Simulation summary

At the DFT (r2SCAN) level, PdRh3Ni4As2P2 in I4mm, no. 107 shows a cell volume per atom of 12.7 Å^3/atom.
According to DFT (PBEsol), the (10-11) surface of Ni2AuIn4 in R-3m (10.7 Å film) has a surface energy γ of 0.91 J/m2.
At the hybrid DFT (HSE06) level, a Cr_Ti center in ZrTiMoCu in F-43m, no. 216 (1/8 substitution) (remark: doubtful) shows a total magnetic moment per cell of 3.334 Bohr magnetons.
At the PET-OMat-S (machine-learned potential) level, a v_B (q = 0) center (site 1 of 2) in ordered Ga0.5Al0.5BP2 in Cm, no. 8 (32-atom simulation cell, with respect to the elemental phases) shows a formation energy E_f of 2.74 eV.